At the ωB97X-D3(BJ) level, gaseous GaMe(AsH3)⁺ (doublet, cation of: (arsine)(methyl)gallium) shows a Ga partial atomic charge (Hirshfeld) of 0.53 e, a methyl ligand Hirshfeld charge q(Me) of 0.01 e, a Hirshfeld charge on the arsine ligand of 0.46 e, an integrated spin density on the Ga atom (Hirshfeld partitioning) of 0.65, a net Hirshfeld spin population (α − β) on Me of 0.21 and a Hirshfeld spin population on the arsine ligand of 0.13. At the ωB97X-D3(BJ) level, gaseous Ga(CH2SiMe3)Cl2⁻ (doublet, anion of: dichloro(trimethylsilylmethyl)gallium) shows a Ga partial atomic charge (Hirshfeld) of 0.14 e, a Hirshfeld charge on the trimethylsilylmethyl ligand of -0.39 e, a minimum Hirshfeld charge on a single Cl atom of -0.38 e, a most positive stockholder (Hirshfeld) charge of any Cl atom of -0.36 e, an integrated spin density on the Ga atom (Hirshfeld partitioning) of 0.69 and a Hirshfeld spin population on the trimethylsilylmethyl ligand of 0.14. According to ωB97X-D3(BJ), gaseous GaMe3(OMe2)⁻ (doublet, in loosely held pieces, anion of: (dimethyl ether)trimethylgallium) (remark: the ion is at best metastable) has a Ga partial atomic charge (Hirshfeld) of 0.03 e and an integrated spin density on the Ga atom (Hirshfeld partitioning) of 0.73. At the ωB97X-D3(BJ) level, gaseous GaMeBr2 (name: dibromo(methyl)gallium) shows a Ga partial atomic charge (Hirshfeld) of 0.47 e, a methyl ligand Hirshfeld charge q(Me) of -0.09 e and a net charge on each Br atom from Hirshfeld population analysis of -0.19 e. According to ωB97X-D3(BJ), gaseous GaCl(AsH3)⁺ (doublet, cation of: (arsine)chlorogallium) has a Ga partial atomic charge (Hirshfeld) of 0.55 e, a Cl partial atomic charge (Hirshfeld) of -0.10 e, a Hirshfeld charge on the arsine ligand of 0.55 e, an integrated spin density on the Ga atom (Hirshfeld partitioning) of 0.67, an integrated spin density on the Cl atom (Hirshfeld partitioning) of 0.13 and a Hirshfeld spin population on the arsine ligand of 0.20. According to ωB97X-D3(BJ), gaseous GaH3(NMe3)⁻ (doublet, in loosely held pieces, anion of: trihydrido(trimethylamine)gallium) (remark: the ion is at best metastable) has a Ga partial atomic charge (Hirshfeld) of -0.27 e and an integrated spin density on the Ga atom (Hirshfeld partitioning) of 0.84. According to ωB97X-D3(BJ), gaseous GaH(NMe2)2⁺ (doublet, cation of: bis(dimethylamido)hydridogallium) has a Ga partial atomic charge (Hirshfeld) of 0.58 e, a net Hirshfeld charge on the single-atom hydrogen ligand of the central gallium of -0.06 e, a lowest Hirshfeld charge on a single dimethylamido ligand of 0.01 e, a maximum Hirshfeld charge among the dimethylamido ligands of 0.47 e, an integrated spin density on the Ga atom (Hirshfeld partitioning) of 0.01 and an integrated spin density on the monoatomic H ligand of the central Ga (Hirshfeld partitioning) of 0.00. At the ωB97X-D3(BJ) level, gaseous GaMe2(GeH3)⁻ (doublet, anion of: (germyl)dimethylgallium) shows a Ga partial atomic charge (Hirshfeld) of 0.03 e, a Hirshfeld group charge of each methyl ligand of -0.31 e, a Hirshfeld charge on the germyl ligand of -0.40 e, an integrated spin density on the Ga atom (Hirshfeld partitioning) of 0.69, a sum of Hirshfeld atomic spin populations within each CH3 ligand of 0.08 and a Hirshfeld spin population on the germyl ligand of 0.15. According to ωB97X-D3(BJ), gaseous GaF3(C2H4)⁻ (doublet, rearranged, anion of: (ethylene)trifluorogallium) has a Ga partial atomic charge (Hirshfeld) of 0.50 e, a net charge on each F atom from Hirshfeld population analysis of -0.40 e, an integrated spin density on the Ga atom (Hirshfeld partitioning) of 0.08 and a Hirshfeld ρ_s per F atom of 0.01. At the ωB97X-D3(BJ) level, gaseous GaF3(C2H4)⁺ (doublet, in loosely held pieces, cation of: (ethylene)trifluorogallium) shows a Ga partial atomic charge (Hirshfeld) of 0.91 e, a minimum Hirshfeld charge on a single F atom of -0.23 e, a most positive stockholder (Hirshfeld) charge of any F atom of -0.21 e, an integrated spin density on the Ga atom (Hirshfeld partitioning) of 0.01, a lowest Hirshfeld spin population on a single F atom of 0.00 and a maximum Hirshfeld spin population on a single F atom of 0.06. According to ωB97X-D3(BJ), gaseous GaCl(OiPr)⁺ (singlet, cation of: chloro(isopropoxo)gallium) (remark: the ion is at best metastable) has a Ga partial atomic charge (Hirshfeld) of 0.86 e, a Cl partial atomic charge (Hirshfeld) of 0.02 e and a Hirshfeld charge of the isopropoxy group of 0.12 e. According to ωB97X-D3(BJ), gaseous GaMe2(OiPr)⁻ (doublet, anion of: isopropoxodimethylgallium) has a Ga partial atomic charge (Hirshfeld) of 0.11 e, a Hirshfeld group charge of each methyl ligand of -0.32 e, a Hirshfeld charge of the isopropoxy group of -0.47 e, an integrated spin density on the Ga atom (Hirshfeld partitioning) of 0.71, a lowest Hirshfeld spin population among the CH3 ligands of 0.10 and a highest Hirshfeld spin population on one methyl ligand of 0.11. According to ωB97X-D3(BJ), gaseous GaH(OMe)⁻ (singlet, anion of: hydrido(methoxo)gallium) has a Ga partial atomic charge (Hirshfeld) of -0.23 e, a net Hirshfeld charge on the single-atom hydrogen ligand of the central gallium of -0.27 e and a Hirshfeld fragment charge of CH3O of -0.51 e. At the ωB97X-D3(BJ) level, gaseous GaCl(NMe3)⁻ (doublet, anion of: chloro(trimethylamine)gallium) (remark: more diffuse functions might bind the anion more; the ion is at best metastable) shows a Ga partial atomic charge (Hirshfeld) of -0.44 e, a Cl partial atomic charge (Hirshfeld) of -0.48 e, a Hirshfeld charge on the trimethylamine ligand of -0.08 e, an integrated spin density on the Ga atom (Hirshfeld partitioning) of 0.82, an integrated spin density on the Cl atom (Hirshfeld partitioning) of 0.05 and a Hirshfeld spin population on the trimethylamine ligand of 0.13. At the ωB97X-D3(BJ) level, gaseous GaMe2(OtBu) (name: (tert-butoxo)dimethylgallium) shows a Ga partial atomic charge (Hirshfeld) of 0.55 e, a Hirshfeld group charge of each methyl ligand of -0.14 e and a Hirshfeld charge on the tert-butoxide ligand of -0.26 e. According to ωB97X-D3(BJ), gaseous Ga(O)H⁻ (doublet, anion of: hydridooxogallium) has a Ga partial atomic charge (Hirshfeld) of -0.10 e, an O partial atomic charge (Hirshfeld) of -0.69 e, a H partial atomic charge (Hirshfeld) of -0.21 e, an integrated spin density on the Ga atom (Hirshfeld partitioning) of 0.64, an integrated spin density on the O atom (Hirshfeld partitioning) of 0.21 and an integrated spin density on the H atom (Hirshfeld partitioning) of 0.15. At the ωB97X-D3(BJ) level, gaseous Ga(OEt)3⁻ (doublet, anion of: triethoxogallium) shows a Ga partial atomic charge (Hirshfeld) of 0.29 e, a Hirshfeld charge on each ethoxo ligand of -0.43 e, an integrated spin density on the Ga atom (Hirshfeld partitioning) of 0.69 and a Hirshfeld spin population on each ethoxo ligand of 0.1. According to ωB97X-D3(BJ), gaseous GaH3(CO)⁺ (doublet, cation of: carbonyltrihydridogallium) has a Ga partial atomic charge (Hirshfeld) of 0.60 e, a minimum Hirshfeld charge on a single H atom of -0.02 e, a most positive stockholder (Hirshfeld) charge of any H atom of 0.06 e, a charge on the carbonyl ligand from Hirshfeld population analysis of 0.31 e, an integrated spin density on the Ga atom (Hirshfeld partitioning) of 0.34 and a lowest Hirshfeld spin population on a single H atom of -0.01. According to ωB97X-D3(BJ), gaseous GaMe2(GeH3)⁺ (doublet, cation of: (germyl)dimethylgallium) has a Ga partial atomic charge (Hirshfeld) of 0.63 e, a Hirshfeld group charge of each methyl ligand of 0.01 e, a Hirshfeld charge on the germyl ligand of 0.35 e, an integrated spin density on the Ga atom (Hirshfeld partitioning) of 0.24, a sum of Hirshfeld atomic spin populations within each CH3 ligand of 0.08 and a Hirshfeld spin population on the germyl ligand of 0.61. According to ωB97X-D3(BJ), gaseous GaCl(NMe2)2⁻ (doublet, anion of: chlorobis(dimethylamido)gallium) has a Ga partial atomic charge (Hirshfeld) of 0.20 e, a Cl partial atomic charge (Hirshfeld) of -0.41 e, a stockholder (Hirshfeld) charge on each dimethylamido ligand of -0.39 e, an integrated spin density on the Ga atom (Hirshfeld partitioning) of 0.68, an integrated spin density on the Cl atom (Hirshfeld partitioning) of 0.08 and a Hirshfeld spin population on each NMe2 ligand of 0.13. At the ωB97X-D3(BJ) level, gaseous Ga(SiMe3)Cl2⁺ (doublet, cation of: dichloro(trimethylsilyl)gallium) shows a Ga partial atomic charge (Hirshfeld) of 0.55 e, a Hirshfeld charge on the trimethylsilyl ligand of 0.59 e, a net charge on each Cl atom from Hirshfeld population analysis of -0.07 e, an integrated spin density on the Ga atom (Hirshfeld partitioning) of 0.31, a Hirshfeld spin population on the trimethylsilyl ligand of 0.45 and a Hirshfeld ρ_s per Cl atom of 0.12. At the ωB97X-D3(BJ) level, gaseous GaH2Cl⁻ (doublet, anion of: chlorodihydridogallium) shows a Ga partial atomic charge (Hirshfeld) of -0.13 e, a net charge on each H atom from Hirshfeld population analysis of -0.21 e, a Cl partial atomic charge (Hirshfeld) of -0.46 e, an integrated spin density on the Ga atom (Hirshfeld partitioning) of 0.79, a Hirshfeld ρ_s per H atom of 0.07 and an integrated spin density on the Cl atom (Hirshfeld partitioning) of 0.07. At the ωB97X-D3(BJ) level, gaseous GaMe2(NEt2)⁺ (doublet, cation of: (diethylamido)dimethylgallium) shows a Ga partial atomic charge (Hirshfeld) of 0.60 e, a Hirshfeld group charge of each methyl ligand of -0.05 e, a Hirshfeld charge on the NEt2 ligand of 0.51 e, an integrated spin density on the Ga atom (Hirshfeld partitioning) of 0.02, a sum of Hirshfeld atomic spin populations within each CH3 ligand of 0.01 and a Hirshfeld ρ_spin(NEt2) of 0.95. At the ωB97X-D3(BJ) level, gaseous GaMeCl⁺ (singlet, cation of: chloro(methyl)gallium) shows a Ga partial atomic charge (Hirshfeld) of 0.86 e, a methyl ligand Hirshfeld charge q(Me) of 0.14 e and a Cl partial atomic charge (Hirshfeld) of 0.00 e. According to ωB97X-D3(BJ), gaseous GaMe(OEt)⁺ (singlet, cation of: ethoxo(methyl)gallium) has a Ga partial atomic charge (Hirshfeld) of 0.87 e, a methyl ligand Hirshfeld charge q(Me) of 0.11 e and an ethoxide ligand charge (Hirshfeld) of 0.02 e. According to ωB97X-D3(BJ), gaseous GaMe3(C2H4)⁺ (doublet, cation of: (ethylene)trimethylgallium) has a Ga partial atomic charge (Hirshfeld) of 0.54 e, a minimum Hirshfeld partial charge on any one CH3 ligand of -0.04 e, a maximum Hirshfeld charge on a single methyl ligand of 0.23 e, a net charge on the bound ethylene molecule from Hirshfeld population analysis of 0.31 e, an integrated spin density on the Ga atom (Hirshfeld partitioning) of 0.14 and a lowest Hirshfeld spin population among the CH3 ligands of 0.05. At the ωB97X-D3(BJ) level, gaseous Ga(NMe2)2⁻ (singlet, anion of: bis(dimethylamido)gallium) shows a Ga partial atomic charge (Hirshfeld) of -0.08 e and a stockholder (Hirshfeld) charge on each dimethylamido ligand of -0.46 e. According to ωB97X-D3(BJ), gaseous GaMe2(OH2)⁺ (singlet, cation of: aquadimethylgallium) has a Ga partial atomic charge (Hirshfeld) of 0.70 e, a Hirshfeld group charge of each methyl ligand of -0.01 e and a Hirshfeld charge on the aqua ligand of 0.33 e. At the ωB97X-D3(BJ) level, gaseous GaBr3(CO) (name: tribromo(carbonyl)gallium) shows a Ga partial atomic charge (Hirshfeld) of 0.36 e, a net charge on each Br atom from Hirshfeld population analysis of -0.18 e and a charge on the carbonyl ligand from Hirshfeld population analysis of 0.17 e. At the ωB97X-D3(BJ) level, gaseous GaCl3(AsH3) (name: (arsine)trichlorogallium) shows a Ga partial atomic charge (Hirshfeld) of 0.36 e, a net charge on each Cl atom from Hirshfeld population analysis of -0.24 e and a Hirshfeld charge on the arsine ligand of 0.35 e. According to ωB97X-D3(BJ), gaseous GaMe(SiMe3)⁻ (singlet, anion of: methyl(trimethylsilyl)gallium) has a Ga partial atomic charge (Hirshfeld) of -0.24 e, a methyl ligand Hirshfeld charge q(Me) of -0.35 e and a Hirshfeld charge on the trimethylsilyl ligand of -0.41 e. According to ωB97X-D3(BJ), gaseous GaMe2(tBu) (name: (tert-butyl)dimethylgallium) has a Ga partial atomic charge (Hirshfeld) of 0.50 e, a Hirshfeld group charge of each methyl ligand of -0.17 e and a q_Hirshfeld(tBu) of -0.16 e.